First-principles data

compound & symmetry & case & method & remark & result \\
\hline
hcp elemental rhodium & P6_3/mmc & (10-11) surface plane, film 4.2 angstroms in thickness & optB88-vdW & - & DOS within ~0.2 eV of EF 2.131 states/eV per atom \\
niobium(IV) selenide (NbSe2) & P6_3/mmc & two-dimensional structure, 1L nanosheet & PBE+D3(BJ) & - & DOS within ~0.2 eV of EF 0.691 states/eV per atom \\
AgIn & - & (100) film, about 7 Å thick (on the ordered crystal's own axes), with Ga for the outermost In & PBE & - & DOS within ~0.2 eV of EF 0.377 states/eV per atom \\
Ni2GeSi & Pmc2_1 & (010) surface plane, film 5.7 angstroms in thickness & r2SCAN+rVV10 & - & DOS within ~0.2 eV of EF 0.615 states/eV per atom \\
L12 ZrIr3 & Pm-3m & (111) surface plane, film 9.2 angstroms in thickness & r²SCAN & - & DOS within ~0.2 eV of EF 1.055 states/eV per atom \\
TiNbC2 & R-3m & (10-10) surface plane, film 3.6 angstroms in thickness & r²SCAN & - & DOS within ~0.2 eV of EF 0.350 states/eV per atom \\
HfNb2VC4 & R3m & (11-20) surface plane, film 4.7 angstroms in thickness & r²SCAN & - & DOS within ~0.2 eV of EF 0.482 states/eV per atom \\
4H-metallic silver & P6_3/mmc & (0001) surface plane, film 11.7 angstroms in thickness & PBEsol & - & DOS within ~0.2 eV of EF 0.288 states/eV per atom \\
Hf3TiN2 & Amm2 & - & revPBE & - & DOS within ~0.2 eV of EF 0.436 states/eV per atom \\
Sr2VO4 & - & (001) film, about 13 Å thick, with Ba for the outermost Sr & PBEsol & - & DOS within ~0.2 eV of EF 0.318 states/eV per atom; near-EF spin polarization 82.55 %; maximum local spin moment 0.706 μB \\
Ga2BAsSb2 & Imm2 & (100) surface plane, film 5.9 angstroms in thickness & PBE+D3(BJ) & - & DOS within ~0.2 eV of EF 0.236 states/eV per atom \\
niobium hemicarbide (Nb2C) & - & thin (100)-oriented layer, thickness ~11 Å, Zr replacing the outermost Nb atoms & PBEsol & - & DOS within ~0.2 eV of EF 0.825 states/eV per atom \\
Hf2Al3 & Fdd2 & (100) surface plane, film 7.1 angstroms in thickness & LDA & - & DOS within ~0.2 eV of EF 0.826 states/eV per atom \\
BaPb3 & R-3m & (0001) surface plane, film 5.7 angstroms in thickness & PBE & - & DOS within ~0.2 eV of EF 0.458 states/eV per atom \\
titanium monosilicide (TiSi) & Cmmm & - & PBEsol & - & DOS within ~0.2 eV of EF 0.568 states/eV per atom \\
Mg2Zn & C2/m & (001) surface plane, film 14.2 angstroms in thickness & PBEsol & doubtful: the k-mesh, or the interpolation on it, may be too coarse & DOS within ~0.2 eV of EF 0.410 states/eV per atom \\